| Formula | Space group | System | Method | Remark | Result |
|---|---|---|---|---|---|
| AlFeLa2O6 | R-3, #148 | neutral Al-on-Fe antisite defect (Al_Fe), 40 atoms/cell | BEEF-vdW | not the ground state | theoretical widest band gap in the vicinity of the Fermi level 0.709 eV; theoretical highest occupied to lowest unoccupied eigenvalue gap 0.709 eV |
| CrMo4Ta | P2/m, #10 | - | DFT (PBEsol) | - | elastic Debye temperature θD 429.6 K |
| AlGa3SeTe5 | Cm, #8 | - | r2SCAN+rVV10 | doubtful | average electron effective mass 0.20 m_e |
| AlGaPSb | P3m1, #156 | neutral Al vacancy (V_Al) (next to 1 P and 3 Sb), 48 atoms/cell | TM | doubtful | net magnetic moment of the simulation cell (spin only) 0.214 μ_B; maximum atom-resolved spin moment 0.014 μ_B |
| Ca2Cu2PAs | P-6m2 | - | r2SCAN meta-GGA | - | average DOS within approximately ±0.2 eV of the Fermi level 0.085 states/eV per atom |
| Co3CuNi4 | P2/m, #10 | - | r2SCAN meta-GGA | doubtful: it includes the strain energy of another functional's geometry | E_mix (ref. Co3Ni5 and Co3Cu5, both P2/m) 19.18 meV atom⁻¹ |
| (11-20) NSc2 surface | R-3m, #166 | film 4.8 angstroms in thickness | r2SCAN meta-GGA | - | vacuum work function 3.1 eV |
| 2H-NbS2 | P63/mmc | Gd substituting for Nb, 1 in 8 | rVV10 | - | average DOS within approximately ±0.4 eV of the Fermi level 0.628 states/eV per atom; spin polarisation near the Fermi level 2.39 %; maximum atom-resolved spin moment 6.917 μ_B |